RPBE//rev-vdW-DF2 gives SiBr2N(CH3)2* dissociation to SiBrN(CH3)2* + Br* over the hexagonal MoSi2(10-11) surface with Si termination (remark: not checked against measurements; the surface itself rearranges) a reaction energy E_rxn, non-interacting separate adsorbates of -0.63 eV.

r2SCAN-D4/SMD//B3LYP-D4 predicts that H3O⁺-promoted acid hydrolysis of the B–O bond of the BF2–OSi(OH)3 cluster in water (model of borosilicate glass) (3 added explicit waters, c(etchant) = 1 mol/L, along the associative path) (remark: this method missed its lab check; rough, as its top isn't a saddle; a lower path may exist; probably too high, as the hydronium must stay beside the bond) has a ΔG‡ at 25 °C (maximum rise in G from the reactants or any prior minimum) of 42.3 kJ mol⁻¹ and a log10(k_Eyring/s⁻¹) per bond at 25 °C with 1 mol/L etchant of 5.4.